First-principles data

Formula  Space group  Case  Method  Remark  Result
WC  P-6m2  structure type WC, shear plane (0001), shear direction [2-1-10], other σ_ij = 0  r²SCAN  past the first instability in r2SCAN  lowest phonon frequency at 17.5% shear strain (small-supercell wavevectors, translational modes excluded, negative if imaginary) 2.14 THz; lowest phonon frequency at 21% shear strain (small-supercell wavevectors, translational modes excluded, negative if imaginary) -3.65 THz
Sn at the Σ3 (111)[1-10] symmetric tilt grain boundary (coherent twin) in fcc Ir  -  1.3 solute atoms per nm²  GGA-PBEsol  the same calculation in r2SCAN missed its lab check  most negative segregation energy among the sites, from the most stable site in bulk Ir (negative = attractive) -0.12 eV
clean monoclinic HfO2(001) surface  -  C atom (bonded to 3 H and Si; one of 3 alike) of intact adsorbed SiMe3(NMe2), coverage 0.95 × 10¹⁴ cm⁻²  PBEsol ΔSCF on r2SCAN+rVV10 geometries  its lab check passed, but had no case like this; the surface is metastable, as it has a lower form; a bond of the surface opens  C 1s binding energy (referenced to the vacuum level of the adsorbate-free surface, calibrated to one measured line) 289.67 eV
HfSiO4  I41/amd  La on Hf's site next to P on Si's site, charge +1, spin 1/2, about C2v symmetry, nucleus: P with 4 O at 1.53 to 1.54 Å, part of the defect, 5.31 Å from the atom with the most spin  PBEsol on HSE06 geometries  not a gapped ground state in this method  Voronoi atomic spin population ρ 0.000 electrons